Simulation summary

Compound, Symmetry, System, Functional, Theoretical band gap Eg [eV], experiment
SiGe, R-3m, "(0001) surface, 19.2 Å film, hydrogen-capped", WC, 0.77, "Si0.5Ge0.5 (alloy, amorphous): optical gap 1.45 eV (film, hydrogenated a-Si,Ge:H, about 50 at.% Ge, glow discharge, Tauc plot)"